Calculations on the second transition state in the aqueous cleavage of the Ge-Ge bond of Ge(GeH3)3-GeH3 (a cluster model of germanium) by HF2⁻ (3 further explicit waters, etchant at 1 mol/L, direct path with no adduct; at this point: 2 H transfers) with B3LYP-D4/C-PCM yield a Ge-Ge bond distance (bond to the leaving group) of 3.841 Å and a magnitude of the imaginary frequency ν‡ of 1210 cm^-1.
Calculations on the intermediate in the aqueous cleavage of the Ge-Ge bond of GeH2(OH)-GeH3 (a cluster model of germanium) by HF2⁻ (3 further explicit waters, etchant at 1 mol/L, direct path with no adduct; at this point: with the bond broken and a new group on the center) with B3LYP-D4/C-PCM yield a Ge-Ge bond distance (bond to the leaving group) of 3.817 Å, a d(Ge–F) of the new bond of 1.803 Å and an angle θ between the newly formed bond and the bond to the leaving group (LG) of 164 deg.
Calculations on the first transition state in the aqueous cleavage of the Ge-Ge bond of Ge(GeH3)F2-GeH3 (a cluster model of germanium) by HF (3 further explicit waters, etchant at 1 mol/L, direct path with no adduct; at this point: Ge-F forms, Ge-Ge breaks and 2 H transfers) with B3LYP-D4/C-PCM (remark: the vibrations don't confirm a saddle) yield a Ge-Ge bond distance (bond to the leaving group) of 3.664 Å, a magnitude of the imaginary frequency ν‡ of 24 cm^-1, a germanium–fluorine separation along the forming bond of 1.786 Å and a ∠(incoming group···central atom–leaving group) of 82 deg.
Calculations on the intermediate in the aqueous cleavage of the Ge-Ge bond of Ge(GeH3)F2-GeH3 (a cluster model of germanium) by HF (3 further explicit waters, etchant at 1 mol/L, direct path with no adduct; at this point: with the bond broken and a new group on the center) with B3LYP-D4/C-PCM yield a Ge-Ge bond distance (bond to the leaving group) of 4.542 Å.
Calculations on the intermediate in the aqueous cleavage of the Ge-Ge bond of GeH2F-GeH3 (a cluster model of germanium) by F⁻ (3 further explicit waters, etchant at 1 mol/L, direct path with no adduct; at this point: with the bond broken and a new group on the center) with B3LYP-D4/C-PCM yield a Ge-Ge bond distance (bond to the leaving group) of 4.660 Å, a d(Ge–O) of the new bond of 2.143 Å and an angle θ between the newly formed bond and the bond to the leaving group (LG) of 41 deg.
Calculations on the transition state in the aqueous oxidation of the Ge-Ge bond of Ge(GeH3)2(OH)-GeH3 (a cluster model of germanium) by H2O2 (3 further explicit waters, etchant at 1 mol/L, one-step oxidation; at this point: 2 Ge-O bonds form, Ge-Ge breaks, O-O breaks and 2 H transfers) with B3LYP-D4/C-PCM yield a Ge-Ge bond distance (bond to the leaving group) of 2.632 Å, a magnitude of the imaginary frequency ν‡ of 549 cm^-1, a germanium–oxygen separation along the forming bond of 2.347 Å and a ∠(incoming group···central atom–leaving group) of 57 deg.
With B3LYP-D4/C-PCM, we obtain for aqueous Ge(GeH3)(OH)2-GeH3 (before any attack on the bond shown by the dash) a Ge-Ge bond distance (bond to the leaving group) of 2.448 Å.
Calculations on the transition state in the aqueous oxidation of the Ge-Ge bond of GeH2(GeH3)-GeH3 (a cluster model of germanium) by HOCl (3 further explicit waters, etchant at 1 mol/L, one-step oxidation; at this point: 2 Ge-O bonds form, Ge-Ge breaks, O-Cl breaks and H transfer) with B3LYP-D4/C-PCM yield a Ge-Ge bond distance (bond to the leaving group) of 2.595 Å, a magnitude of the imaginary frequency ν‡ of 419 cm^-1, a germanium–oxygen separation along the forming bond of 2.372 Å and a ∠(incoming group···central atom–leaving group) of 57 deg.
Calculations on the third transition state in the aqueous cleavage of the Ge-Ge bond of Ge(GeH3)2F-GeH3 (a cluster model of germanium) by F⁻ (3 further explicit waters, etchant at 1 mol/L, associative path; at this point: H transfer) with B3LYP-D4/C-PCM yield a Ge-Ge bond distance (bond to the leaving group) of 4.205 Å and a magnitude of the imaginary frequency ν‡ of 767 cm^-1.
Calculations on the third transition state in the aqueous cleavage of the Ge-Ge bond of GeH2F-GeH3 (a cluster model of germanium) by HF2⁻ (3 further explicit waters, etchant at 1 mol/L, associative path; at this point: H transfer) with B3LYP-D4/C-PCM yield a Ge-Ge bond distance (bond to the leaving group) of 4.554 Å and a magnitude of the imaginary frequency ν‡ of 730 cm^-1.
With B3LYP-D4/C-PCM, we obtain for the second intermediate in the aqueous cleavage of the Ge-Ge bond of Ge(OH)2-Ge on an edge of a ten-atom cage cut from germanium and capped with H, as on a (100) face (a cluster model of germanium) by HF (3 further explicit waters, etchant at 1 mol/L, associative path; at this point: with the bond broken and a new group on the center) a Ge-Ge bond distance (bond to the leaving group) of 4.237 Å, a d(Ge–F) of the new bond of 1.802 Å and an angle θ between the newly formed bond and the bond to the leaving group (LG) of 92 deg.